Ag2 Ga6 Zn1 in C2/m by r2SCAN => real part of the dielectric function at 633 nm -29, ε″(633 nm) 34
Ca1 Cl8 Li6 in Fm$\bar{3}$m by r2SCAN => formation energy per atom -2.2 eV/atom
Cu1 Li5 S3 in C2/c by r2SCAN => average electron effective mass 0.40 m_e
Ag1 Ba1 Pu1 Se3 in Cmcm by r2SCAN+rVV10 => nearest-neighbour Ag–Se distance 2.62 Å, nearest-neighbour Pu–Se distance 2.93 Å, nearest-neighbour Ba–Se distance 3.23 Å
Ge1 Ni6 Si1 in P4/mmm by r2SCAN => real part of the dielectric function at 633 nm -15, ε″(633 nm) 31
B1 Ga2 Rh2 Sr1 in P4/mmm by r2SCAN => Sr 4d contribution to N(E$_F$) in states per eV per Sr atom 0.36, Rh 4d contribution to N(E$_F$) in states per eV per Rh atom 0.80, Ga 4s contribution to N(E$_F$) in states per eV per Ga atom 0.025, Ga 4p contribution to N(E$_F$) in states per eV per Ga atom 0.34, B 2p contribution to N(E$_F$) in states per eV per B atom 0.20
Bi2 In7 Sn3 in P2/m by r2SCAN => number of 5s electrons per indium atom in filled states 1.3, DOS-weighted average of E − E$_F$ over occupied In 5s states -4.75 eV, number of 5p electrons per indium atom in filled states 1.7, DOS-weighted average of E − E$_F$ over occupied In 5p states -3.49 eV, number of 5s electrons per tin atom in filled states 1.6, DOS-weighted average of E − E$_F$ over occupied Sn 5s states -6.60 eV
Cs2Tl2IrO4 in C2/m by r2SCAN+rVV10 => average electron effective mass 10.00 m_e
Au1 Y2 Zn1 in P4/mmm by r2SCAN => optical reflectivity R at 450 nm 43 %, optical reflectivity R at 550 nm 43 %, optical reflectivity R at 633 nm 48 %, optical reflectivity R at 650 nm 49 %
As1 Na1 O5 Rh1 in C2/c by r2SCAN => nearest-neighbour As–O distance 1.69 Å, nearest-neighbour Rh–O distance 1.89 Å, nearest-neighbour Na–O distance 2.28 Å
CuSiO3 in Pmma by r2SCAN+rVV10 => band-gap shift per unit pressure 6.6 meV/GPa, theoretical band-gap deformation potential dE_g/d ln V -0.32 eV, theoretical logarithmic volume derivative of the minimum direct bandgap -0.45 eV, d(log moment)/d(log volume) 0.04, modulus of hydrostatic compression 47.7 GPa
Rb3Ag2UCl9 in C2/m by r2SCAN+U shifted to the HSE06 gap => refractive index (589 nm, nearly ⊥ bc plane) 1.84, n$_b$(589 nm) 1.93, refractive index at 8° from [001] at a wavelength of 589 nm 1.98